## Pt substituting for one Mo atom at a depth of 1.1 Å in Si-terminated tetragonal MoSi2(112)
rev-vdW-DF2 results
height of Pt above the clean surface's top atoms: -1.33 Å
displacement of Pt from the lattice site: 0.20 Å
distance from Pt to the nearest Si: 2.51 Å
distance from Pt to the nearest Mo: 3.06 Å
Bader charge of Pt: -1.29 e
largest displacement of a host atom: 0.38 Å